Computed values

Calculations on Cs2Pt(IO3)6 (R-3) with r²SCAN yield a magnetization M of 0.0 μ_B/atom.
With r²SCAN, we obtain for scandium chromium carbide (ScCrC2) (Pnma) (remark: the magnetic order is undecided) a magnetization M of 0.1 μ_B/atom.
Calculations on intermetallic Ti4NiAl11 (P4mm) with r²SCAN (remark: the magnetic order is undecided) yield a magnetization M of 0.0 μ_B/atom.
With r2SCAN+U, we obtain for copper nickel oxide (CuNi9O10) (P-1) (remark: the magnetic order is undecided) a magnetization M of 0.1 μ_B/atom.
Calculations on Ag8In8Te15Br (C2) with HSEsol yield a magnetization M of 0.0 μ_B/atom.
Calculations on intermetallic Nb4Mo3Ru (Pmmm) with r²SCAN yield a magnetization M of 0.0 μ_B/atom.
With r²SCAN, we obtain for CsCl-type LiPd (Pm-3m) a magnetization M of 0.0 μ_B/atom.
Calculations on CuZn3O(PO4)2 (C2/m) with r²SCAN yield a magnetization M of 0.0 μ_B/atom.
With r2SCAN+U, we obtain for manganese vanadium oxide (MnVO4) (C2/c) a magnetization M of 0.0 μ_B/atom.
With r2SCAN+rVV10, we obtain for BiSnO2Br (Cmcm) a magnetization M of 0.0 μ_B/atom.
Calculations on intermetallic Co2Pd3 (R-3m) with r²SCAN yield a magnetization M of 1.0 μ_B/atom.
With r2SCAN+rVV10, we obtain for neodymium tin telluride (Nd5SnTe5) (C2/m) (remark: 4f moments left out) a magnetization M of 0.0 μ_B/atom.
With r²SCAN, we obtain for rubidium strontium iodide (Rb4SrI6) (R-3c) a magnetization M of 0.0 μ_B/atom.
Calculations on lithium chromium oxide (Li8CrO6) (P63cm) with r²SCAN (remark: the magnetic order is undecided) yield a magnetization M of 0.0 μ_B/atom.
With r²SCAN, we obtain for magnesium manganese oxide (Mg2Mn3O8) (C2/m) a magnetization M of 0.0 μ_B/atom.
Calculations on zirconium gallium germanide (Zr4Ga3Ge) (Imm2) with r²SCAN yield a magnetization M of 0.0 μ_B/atom.
With r2SCAN+rVV10, we obtain for ytterbium silver sulfide (YbAgS2) (I41/amd) (remark: the magnetic order is undecided) a magnetization M of 0.0 μ_B/atom.
With r²SCAN, we obtain for intermetallic Hf5AgSn3 (P63/mcm) a magnetization M of 0.0 μ_B/atom.
Calculations on cesium potassium zinc oxide (Cs2K4Zn2O5) (P42/mnm) with r²SCAN yield a magnetization M of 0.0 μ_B/atom.
With r²SCAN, we obtain for Ba4Ge2O (P21/m) a magnetization M of 0.0 μ_B/atom.
Calculations on intermetallic Mg2Zr2Ti (I4/mmm) with r²SCAN yield a magnetization M of 0.0 μ_B/atom.
Calculations on NiGeO3 (R-3) with r2SCAN+U yield a magnetization M of 0.0 μ_B/atom.
With r²SCAN, we obtain for tantalum telluride (TaTe4) (P4/mcc) a magnetization M of 0.0 μ_B/atom.
With HSE06+D3, we obtain for lead cadmium titanium oxide (Pb7CdTi12O32) (Cm) a magnetization M of 0.0 μ_B/atom.